Relaxed structures from a DFT study of Si on Al's site next to Zn on Al's site in AlN (P63mc)

They can include metastable forms, forms that only their symmetry keeps from distorting, and reference structures, such as a clean host or a free molecule. Many lattices were held, and may come from another functional. Learned potentials proposed many of the starting structures, and made any amorphous part.

A supercell with the defect (78 Al, 80 N, 1 Si and 1 Zn atoms, charge +1, net moment 1 μB), relaxed in HSE06:
160
Lattice="-12.4285 0 0 6.2142 -5.3817 9.9579 -1.5536 13.4542 0" pbc="T T T"
Al -6.21 1.814 0.004
Al -10.889 4.479 0.002
Al -7.742 4.485 0.007
Al -4.655 4.488 0.003
Al -1.562 4.493 0.001
Al -12.426 7.168 -0.001
Al -9.314 7.167 0.003
Al -6.216 7.175 0
Al -3.112 7.171 0.003
Al -4.664 9.867 0
Al -1.56 9.851 0
Al -9.322 12.55 0.005
Al -6.216 12.56 0.002
Al -3.125 12.555 0.001
N -9.314 1.804 1.785
N -7.76 -0.891 1.899
N -4.662 -0.892 1.902
N -1.563 -0.894 1.903
N -6.216 1.797 1.895
N -3.107 1.795 1.896
N -0.003 1.804 1.893
N -10.873 4.479 1.894
N -7.762 4.484 1.898
N -4.661 4.484 1.902
N -1.556 4.486 1.899
N -9.316 7.166 1.903
N -6.214 7.173 1.901
N -3.11 7.169 1.904
N 0.002 7.169 1.9
N -10.869 9.85 1.902
N -7.769 9.869 1.9
N -4.662 9.867 1.905
N -1.555 9.853 1.903
N -10.873 -0.902 2.079
Al -7.751 0.893 2.48
Al -4.657 0.898 2.491
Al -1.559 0.898 2.489
Al -10.885 0.952 2.478
Al -9.315 3.614 2.48
Al -6.207 3.591 2.495
Al -3.107 3.589 2.491
Al -0.008 3.6 2.493
Al -10.874 6.279 2.49
Al -7.762 6.281 2.497
Al -4.663 6.278 2.496
Al -1.556 6.279 2.492
Al -9.313 8.957 2.49
Al -6.216 8.967 2.489
Al -3.113 8.959 2.488
Al 0 8.961 2.492
Al -10.821 11.62 2.494
Al -1.61 11.624 2.497
Al -7.757 11.658 2.492
Al -4.67 11.661 2.489
N -9.319 -1.796 4.388
N -6.214 -1.791 4.393
N -3.108 -1.79 4.39
N -0.002 -1.794 4.395
N -7.777 0.905 4.37
N -4.663 0.897 4.391
N -1.551 0.898 4.388
N 1.564 0.906 4.366
N -9.321 3.577 4.369
N -6.214 3.586 4.389
N -3.106 3.588 4.389
N 0 3.589 4.388
N -7.765 6.276 4.397
N -4.663 6.28 4.4
N -1.555 6.279 4.392
N 1.555 6.274 4.387
N -9.32 8.969 4.391
N -6.217 8.967 4.394
N -3.106 8.969 4.389
N 0 8.968 4.393
Al -7.765 -0.891 4.976
Al -4.66 -0.895 4.981
Al -1.56 -0.892 4.98
Al 1.556 -0.896 4.971
Al -9.315 1.798 4.991
Al -6.214 1.796 4.978
Al -3.108 1.797 4.979
Al -0.004 1.799 4.977
Al -7.766 4.481 4.979
Al -4.659 4.483 4.981
Al -1.556 4.486 4.982
Al 1.554 4.483 4.979
Al -9.322 7.173 4.979
Al -6.215 7.176 4.994
Al -3.106 7.175 4.98
Al 0.001 7.171 4.979
Al -7.769 9.866 4.98
Al -4.661 9.867 4.959
Al -1.553 9.857 4.982
Al 1.554 9.857 4.982
N -6.212 -3.586 6.887
N -3.102 -3.582 6.858
N -0.005 -3.589 6.89
N 3.107 -3.586 6.881
N -7.769 -0.893 6.872
N -4.653 -0.902 6.89
N -1.555 -0.9 6.886
N 1.554 -0.894 6.868
N -6.215 1.788 6.877
N -3.105 1.791 6.877
N 0.003 1.792 6.874
N 3.106 1.792 6.878
N -7.769 4.478 6.875
N -4.66 4.479 6.877
N -1.554 4.487 6.883
N 1.556 4.482 6.877
N -9.326 7.177 6.876
N -6.213 7.184 6.913
N -3.104 7.187 6.887
N 0.001 7.176 6.877
Al -3.103 -1.804 7.448
Al -3.119 8.978 7.446
Al -6.219 -1.788 7.466
Al 0.006 -1.79 7.463
Al 3.107 -1.791 7.465
Al -7.768 0.899 7.473
Al -4.658 0.898 7.466
Al -1.553 0.899 7.465
Al 1.553 0.898 7.472
Al -6.214 3.585 7.469
Al -3.105 3.584 7.471
Al 0.001 3.589 7.469
Al 3.106 3.587 7.477
Al -7.782 6.271 7.471
Al -4.648 6.268 7.472
Al -1.55 6.282 7.469
Al 1.552 6.278 7.47
Al -6.201 8.994 7.452
Al 0.001 8.967 7.465
Al 3.108 8.967 7.466
N 1.538 -4.48 9.368
N 4.676 -4.481 9.369
N -1.648 -4.421 9.399
N -4.567 -4.313 9.381
N -3.089 -1.879 9.399
N -6.223 -1.776 9.364
N 0.005 -1.792 9.364
N 3.106 -1.793 9.365
N -4.649 0.879 9.369
N -1.555 0.88 9.366
N 1.549 0.893 9.368
N 4.658 0.899 9.369
N -6.213 3.58 9.369
N -3.097 3.568 9.37
N -0.004 3.587 9.369
N 3.097 3.575 9.373
N -7.857 6.234 9.362
N -4.566 6.223 9.359
N -1.551 6.299 9.37
N 1.537 6.281 9.37
Zn -6.208 7.175 9.82
Al -6.217 -3.557 9.956
Si -3.103 -3.564 9.956
Al 3.108 -3.585 9.954
Al -4.651 4.463 9.956
Al -1.557 4.49 9.954
